First-principles data

[ωB97M-V/SMD//B3LYP-D4] second transition state in the aqueous oxidation of the Al-Sb bond of Al(OH)2(H2O)-SbH2 (a cluster model of AlSb) by H2O2, 3 further explicit waters, etchant at 1 mol/L, multistep oxidation; at this point: 3 H transfers: Al(central)–Sb(leaving) Wiberg index = 0.78, IAO partial charge of the central Al = 1.21 e, IAO partial charge of the leaving antimony atom = -0.15 e